First-principles data

When intermetallic Ti<sub>6</sub>InBi in Amm2 is calculated with r²SCAN, the formation energy is -0.18 eV per atom. When scandium titanium oxide (Sc<sub>2</sub>Ti<sub>2</sub>O<sub>7</sub>) in C2/m is calculated with r²SCAN, the ε<sub>elec</sub> from r2SCAN is 4.28.